Computed values

MACE-MPA-0 (machine-learned potential) predicts that W<sub>4</sub>GeC<sub>2</sub>As (space group P-6m2) has a volume per atom of 13.0 Å^3/atom.